DFT results

crystal & symmetry & functional & remark & formation energy [eV per atom] \\
\hline
SrAg2GaS4 & I-42m & r²SCAN+D3(BJ) & doubtful: it includes the strain energy of another functional's geometry & -1.02 \\